formula & case & theory & quadrupole coupling eQVzz/h of ⁷⁵As [MHz] & net spin on the atom (in its Voronoi cell) [electrons] \\
\hline
zinc-blende GaAs & tantalum interstitial defect, charge +2, spin 3/2, about Td symmetry, nucleus: As with 4 Ga at 2.45 to 2.46 Å, 6.34 Å from the atom with the most spin, mean of 24 alike & PBEsol on HSE06 geometries & 6.62 & 0.005 \\